Calculated properties

Task: estimate the RPBE//rev-vdW-DF2 result for AlH3(N(CH3)3) adsorbed on Rh(111) precovered with 1.9 acac per nm² (1.57 nm² cell, acac: acetylacetonate) (remark: the same calculation in rev-vdW-DF2 missed its lab check on clean surfaces; it may split as it lands).
Answer: E_ads (negative if bound) -2.06 eV

Q: What does HSE06 on r2SCAN geometries give for a Zn atom (bonded to 4 O at 1.92 to 2.09 Å) in amorphous In-Ga-Zn-O (In:Ga:Zn = 1:2:1) (defect-free, quenched sample 7) (remark: such values missed their lab check; a learned potential made the glass)?
A: The C_Q (e²qQ/h) of ⁶⁷Zn is -23.4 MHz.

Task: estimate the r2SCAN on HSE06 geometries result for a substitutional Si impurity at the Hf site neighboring a substitutional Nb impurity at the Hf site in m-hafnium dioxide (charge -1, spin 1, about C1 symmetry, nucleus: Hf with 7 O at 2.05 to 2.27 Å, 3.46 Å from the atom with the most spin) (remark: hardly checked against measurements for such a metal; the isotropic part lacks core polarization).
Answer: ¹⁷⁷Hf Fermi contact hyperfine interaction 4.75 MHz and dipolar ¹⁷⁷Hf hyperfine coupling constant T (A∥ = a_iso + 2T) -0.13 MHz

Q: What does r2SCAN-D4/SMD//B3LYP-D4 give for hydrated HF2⁻ cleaving the Ge-Ge bond of Ge(OGeH3)2(GeH3)-GeH3, a cluster model of Ge under its native oxide (3 further explicit waters, etchant at 1 mol/L, direct path with no adduct) (remark: this method missed its lab check; ωB97M-V's barriers for Ge and SiGe are far above those from measured etch rates)?
A: The Δ‡G at 25 °C (greatest increase from the reactants or any preceding local minimum) is 112.0 kJ mol⁻¹ and the log10 k (Eyring, per bond, k in s⁻¹, 25 °C, 1 M etchant) is -6.8.

Task: estimate the ωB97M-V/SMD//B3LYP-D4 result for the first transition state in the aqueous cleavage of the Ti-N bond of Ti(OOH)(OH)2-NHTi(OH)3 (a cluster model of titanium nitride in peroxide) by F⁻ (3 further explicit waters, etchant at 1 mol/L, a path on which the metal first binds the new group; at this point: Ti-F forms).
Answer: Wiberg bond order (WBO) of the titanium–nitrogen bond to the leaving group 0.53 and Wiberg bond order of the Ti–F bond being formed 0.19

Q: What does PBEsol ΔSCF on HSE06 geometries give for an added F atom (bonded to 1 Si at 1.60 Å; 0.5 Å into the amorphous SiO2 from the interface) at a Si dangling bond (backed by three Si, a centre of the Pb family) with added F (charge 0; 0.1 Å into the Si from the interface) in a stack of Si(110) with an overlayer of SiO2 (remark: atoms' shifts narrowly missed their lab check; one small model of the interface)?
A: The F 1s peak position in binding energy (zero at the Si VBM, one-point experimental calibration) is 684.96 eV.

Q: What does optB88-vdW//rev-vdW-DF2 give for the cleavage of adsorbed SiH3Cl to adsorbed SiH3 plus adsorbed Cl on Ru/Si-terminated CsCl-type RuSi(110) precovered to 16.5 Ru per nm² (0.97 nm² cell) (remark: the same calculation in rev-vdW-DF2 missed its lab check on clean surfaces' barriers; the surface itself rearranges; the program warned about an electronic state; only an estimate, as no saddle converged; a reactant or product has no intact minimum)?
A: The reverse barrier referenced to the products adsorbed separately is 2.94 eV and the TS energy vs. gas-phase reactant is -0.26 eV.

Task: estimate the DFT-HSE06 result for a substitutional Hg impurity at the Al site in AlN (aluminium nitride) (charge 0, spin 1/2, about C3v symmetry, nucleus: N with 3 Al at 1.89 Å and 1 Hg at 2.27 Å, with the most spin).
Answer: a_iso(¹⁴N) 16.2 MHz, dipolar hyperfine coupling T of ¹⁴N (A∥ = A_iso + 2T) 26.7 MHz, e²Qq/h (¹⁴N) 5.34 MHz, nuclear quadrupole coupling asymmetry η 0.00, spin density integrated over the atom's Voronoi cell 0.541 electrons and atomic s spin population ρs (PAW sphere) 0.013 electrons

Q: What does DFT-PBEsol give for the band of the symmetric Ti-F stretch of F bonded to three Ti (mixed with the motion of the slab's own bonds; the lower in wavenumber of 2 such; 11 modes per cell) on TiN(111), with a full layer of F in the places of the next N (0.9 nm² cell) (remark: an idealized termination)?
A: The mean internuclear distance r of the bonds taking part in the stretch is 2.132 angstrom.

Task: estimate the ωB97X-D3(BJ) result for gaseous MnCp(CO)(NH3) (name: ammine(carbonyl)(cyclopentadienyl)manganese) (remark: a ground state's spin is unsure).
Answer: Hirshfeld spin population on the carbonyl ligand -0.15 and Hirshfeld spin population ρs(NH₃) 0.03

Task: estimate the result of a mean-field microkinetic model on rev-vdW-DF2 (worse than guessing on published processes) for thermal Ru ALD on Ru(10-11) (Ru(acac)3 + NH3) (doses: 10 Pa for 2 s then 100 Pa for 10 s, with 5 s purges, acac: acetylacetonate) (remark: this model missed its lab check; the precursor already loosens a ligand as it lands; the model has no sink for the precursor's carbon, so any that stays limits growth; no growth of Ru, with solid C favoured; that may be false, as this functional puts deposition too far uphill).
Answer: net Ru growth per cycle at 100 °C 0.00 atoms/nm² and net Ru growth per cycle at 200 °C 0.00 atoms/nm²

Q: What does HISS + one-dimensional multiphonon theory with HSE06 coupling give for Be on Ga's site in β-Ga2O3 (C2/m) (on the Ga site with 4 O neighbours at a mean 1.84 Å, net spin 1 μB at charge 0 and 0 μB at charge -1) (remark: such values missed their lab check badly, and real capture can be far faster)?
A: The direct multiphonon-emission cross section for conduction-band electron capture at 300 K, q = 0 is 3.8e-22 cm².

Task: estimate the rev-vdW-DF2 result for the band of the Si-O stretch of O bonded to Hf and Si (mixed with the Hf-O stretch of O bonded to Hf and Si; one mode per cell) at the reacting site after the step O-HfI3* + H → O-HfI2* + HI (earlier: HfI4 binds at O-H and loses I as HI) on SiO2(101) (α-cristobalite, 4.9 single silanols/nm²) (1.6 nm² cell) (remark: such values missed their lab check in r2SCAN+rVV10; the product may have lower forms).
Answer: harmonic frequency 992 cm^-1

Task: estimate the RPBE result for substitutional Cu on Al sites at the θ-CuAl2 (112)[1-10] symmetric tilt boundary (1.21 solute atoms per nm²) (remark: not checked against measurements; may include another fault beside the boundary; a lower structure may exist).
Answer: lowest segregation energy relative to the same kind of site in bulk CuAl2 (negative if bound) -0.66 eV

Q: What does DFT-HSE06 give for Sn on Ga's site near the interface of amorphous Al2O3 on amorphous InGaZnO4 (2.5 Å into the amorphous InGaZnO4 from interface 2, at a site bonded to 4 O, Fermi level at the VBM of amorphous InGaZnO4, against grey Sn and α-Ga) (remark: one site in one model; not converged with the cell's size; a hybrid's energy for a metal is a doubtful reference; not checked against measurements)?
A: The ΔEf, charge state +1 is -0.70 eV.

Q: What does DFT-HSE06 give for Li on Zn's site next to Mg on Zn's site in InGaZnO4 (P2/m) (Ga and Zn ordered in rows, charge 0, spin 1/2, about C1 symmetry, nucleus: In with 6 O at 2.14 to 2.26 Å, 3.11 Å from the atom with the most spin) (remark: the isotropic part lacks core polarization)?
A: The smallest-magnitude principal value of the ¹¹⁵In hyperfine tensor is -14.7 MHz, the principal ¹¹⁵In hyperfine coupling constant of intermediate magnitude is -15.0 MHz and the A(¹¹⁵In) principal value (largest in magnitude) is -16.4 MHz.